Crystal  Symmetry  Method  Magnetization M [μB/atom]
Co4B6O13  I-43m  hybrid DFT (HSE06)  0.00
PtCuZn$_{2}$  Fm$\bar{3}$m  r2SCAN+rVV10  0.00
Ti$_{5}$Si$_{4}$  Pnma  DFT (r2SCAN)  0.00
OsPd8Au3Sn12  P2/m  DFT (r2SCAN)  0.00